| Compound | Symmetry | Case | Method | Remark | Result |
|---|---|---|---|---|---|
| pair of neutral As and In atoms in vacuum | - | spin-polarized (unrestricted), lowest state found | scalar-relativistic r2SCAN | - | net number of unpaired spins (1.5 Å apart) 0.00; net number of unpaired spins (1.6 Å apart) 0.00; net number of unpaired spins (1.8 Å apart) 0.00; net number of unpaired spins (2 Å apart) 2; net number of unpaired spins (2.2 Å apart) 2; net number of unpaired spins (2.4 Å apart) 2 |
| amorphous In-Ga-O with In:Ga = 1:1 | - | O atom (neighbours Ga at 1.81 Å (which has 4 O), In at 2.06 Å (6 O), In at 2.30 Å (6 O); 2.9 Å from the defect) at an O vacancy (charge 0; the missing O was bonded to 1 In and 2 Ga; nearest metals Ga at 1.6 Å, In at 2.2 Å, Ga at 3.1 Å, Ga at 3.7 Å and In at 3.8 Å) | LAK with a full core hole on r2SCAN geometries | such values missed their lab check; a learned potential made the glass | shift of the onset of the O K-edge absorption (relative to the same atom without the defect) -0.19 eV; shift of the centroid of the O K-edge absorption (relative to the same atom without the defect) -0.25 eV |
| Al₃Ti | I4/mmm | titanium antisite on the aluminum site paired with aluminum interstitial, lowest-energy structure identified, Al3Ti-type (D0_22) host | PBEsol + dilute-defect thermodynamics with r2SCAN vibrations | not checked against measurements | log10 of the equilibrium concentration per lattice site at 400 °C (stoichiometric crystal) -27.5; log10 of the equilibrium concentration per lattice site at 400 °C (0.2 at.% excess Al) -32.5; log10 of the equilibrium concentration per lattice site at 400 °C (0.2 at.% excess Ti) -22.6 |
| the gas-phase dissociative ionization e⁻ + W(CO)(NO) → W(CO) + NO⁺ + 2 e⁻ | - | - | CCSD(T)//ωB97X-D3(BJ) | not checked against measurements; some of this molecule's thresholds have a large triples correction; spin-contaminated; a ground state's spin is unsure | thermochemical threshold energy at 0 K 12.76 eV |
| N–O bond cleavage in adsorbed NO, leaving N* and O*, on RhAl(110) with mixed Al/Rh termination | - | - | harmonic transition-state theory on rev-vdW-DF2 | this method missed its lab check on barriers | log10 of the forward rate constant in s⁻¹ (200 °C) 7.8; log10 of the forward rate constant in s⁻¹ (300 °C) 8.5; log10 of the forward rate constant in s⁻¹ (400 °C) 9.1; log10 of the backward rate constant in s⁻¹ (300 °C, per site at unit coverages) -9.9 |
| gaseous [Cu(OAc)]2 | - | - | PBE0-D3(BJ) | - | Cu-O distance (centre to ligand) 1.856 Å; intrinsic atomic orbital charge on the central Cu 0.61 e; Bader charge on the central Cu 0.65 e; distance between the two central atoms 2.486 Å |
| rutile-phase TiO₂ with 1 substitutional Hf on the Ti sublattice per 16-formula-unit supercell | - | stress-free, space group Fmmm, the ideal rutile cell's axes a ≤ b | DFT (LDA) | the same calculation in PBEsol on the r2SCAN+rVV10 structure missed its lab check | optical permittivity along a 7.24; optical permittivity along b 7.24; optical permittivity along c 8.57 |
| pseudomorphic Co on Pd(100) | - | 2 monolayers | r2SCAN+rVV10 | the slab's magnetism may be an artefact | work function 4.05 eV; shortest distance from the first layer to substrate Pd 2.61 Å; Bader charge per atom of the first layer 0.16 e; magnitude of the top layer's Hirshfeld spin moment per atom 2.08 μB; top layer's d-band centre relative to the Fermi level -1.91 eV |